compound; system; theory; remark; ¹¹⁵In quadrupolar coupling constant C_Q [MHz]; quadrupolar asymmetry parameter η_Q
reduced-density amorphous InGaZnO4 (ρ = 4.75 g cm⁻³); "In atom (bonded to 4 O and 1 H; to 5 O without the defect; 1.97 Å from the defect) at an O vacancy holding two H (charge +2; as one H on metal and a hydroxyl; the missing O was bonded to 2 In and 1 Ga; nearest metals Ga at 1.7 Å, In at 2.0 Å, In at 2.4 Å, Ga at 3.3 Å and Zn at 3.8 Å)"; DFT (r2SCAN); "such values missed their lab check, which had only other elements; a learned potential made the glass"; -82; 0.74